MACE-MPA-0 (machine-learned potential) run on CaPbSn2Te3S (C2/m) finished: volume per atom = 32.1 Å³ per atom
HSE06 run on Al1 Cu2 In1 Te4 (I-42m), Ag(Cu) defect, with 25% silver finished: length of lattice vector a = 6.188 Å, unit cell dimension c = 12.47 Å, mean dopant–neighbour distance over the 4 closest atoms = 2.760 Å, volume change per atom = 2.752 %
HSE06 run on In1 La1 O3 (P21/m) finished: calculated largest energy gap near the Fermi level = 3.865 eV, calculated energy gap between occupied and unoccupied states = 3.865 eV
HSE06 run on (100)-oriented Cs1 Hg1 Na1 Te2 surface (I-4m2), film thickness 4.8 Å finished: surface energy = 0.15 J/m2
r²SCAN run on Fe5 Ge3 (P63/mcm), Ni(Fe) defect (8-fold site), 1 out of 20 finished: energy of substitution = -0.26 eV
r2SCAN+SOC run on V2IrC (P63/mmc) finished: calculated energy gap = 0.00 eV
HSE06+D3(BJ) run on Mo3 Se6 Te2 Ti1 (Imm2), Br(Se) defect (next to 3 Mo), 1 out of 12 finished: N(E) within ~0.4 eV of EF = 0.124 states/eV per atom
MS0 run on TiNb2Ru3 (P4/mmm) (remark: doubtful: it includes the strain energy of another functional's geometry) finished: E_f = -0.46 eV per atom
GGA-PBEsol run on (100)-oriented Au2 Ga1 La1 Si1 surface (P4/nmm), film thickness 4.3 Å finished: calculated energy gap = 0.00 eV
r²SCAN run on (010)-oriented In1 Sb2 Se1 surface (P-1), film thickness 20.9 Å finished: surface energy = 0.05 J/m2
HSE06 run on Ca1 Cu6 Sb4 (P3), Va(Cu)⁰ defect (10-fold site), supercell size: 33 atoms finished: N(E) within ~0.4 eV of EF = 0.308 states/eV per atom
HSE06 run on Pt1 Rh7 (Fm-3m), Co(Pt) defect, 1 out of 4 finished: energy of substitution = -0.36 eV
r²SCAN run on In1 Pt2 Sc1 (P4/mmm) finished: E_f = -0.99 eV per atom
HSE06 run on BaCa2P2 (P-3m1), (10-11) surface, 10.8 Å film finished: ionization energy = 3.53 eV
HSE06 run on (110)-oriented Ge4 Pd2 Sr3 surface (C2/m), film thickness 7.8 Å finished: calculated energy gap = 0.00 eV
r²SCAN run on As3 Nb1 P3 Ta5 (P3m1) finished: N(E) within ~0.4 eV of EF = 0.189 states/eV per atom